Computed values

- SrBaBi (space group I4/mmm): PET-OMat-S (machine-learned potential) bulk modulus K 22 GPa
- TeAsI (space group P21/m): RPA@r2SCAN enthalpy of formation -0.2 eV atom⁻¹
- GeH4 (space group I-43m): B3PW91 computed bandgap 9.7 eV
- RbRuF6 (space group R-3m): DFT (PBEsol) C44 4.92 GPa, largest atomic spin magnetic moment 2.085 Bohr magnetons, polycrystalline P-wave velocity 2.667 km/s
- GdMnRuGe2 (space group I-4m2), +2% biaxial strain in the (001) plane: DFT (PBEsol) density of states within about 0.2 eV of the Fermi energy 0.374 states/eV per atom, DOS spin polarization near E_F -28.32 %, largest atomic spin magnetic moment 6.822 Bohr magnetons, strain-induced change in total energy 8.427 meV per atom, mean biaxial stress (tension positive) 3.987 GPa
- Au2AlBSe4 (space group I-4): PBEsol+D3 enthalpy of formation -0.2 eV atom⁻¹
- Al4NPAs2 (space group P3m1), on the lattice of Ga4NPAs2: hybrid DFT (HSE06) computed lowest direct bandgap 0.444 eV
- antiperovskite Ba3SnO, +3% biaxial strain in the (001) plane, other dimensions held: DFT (r2SCAN) mean NN distance 3.004 Å, minimum first-shell distance around O 2.733 Å, maximum distance from O to its first-shell neighbors 2.815 Å
- Ni3AuCu2Bi2 (space group Amm2): DFT (r2SCAN) V/N 16 Å³ per atom
- H4GeNBr3 (space group R3): HSE06+D3 (remark: doubtful: two programs disagree under rev-vdW-DF2) c-axis length 11.50 Å, average distance from the Br site to its 2 nearest neighbors 2.477 Å
- Sb3S4 (space group P63/m): hybrid DFT (HSE06) density of states within about 0.4 eV of the Fermi energy 0.331 states/eV per atom
- Sn3Br4I2 (space group P-3m1), +1% biaxial strain in the (0001) plane: r2SCAN+rVV10 CBM effective mass 0.56 mₑ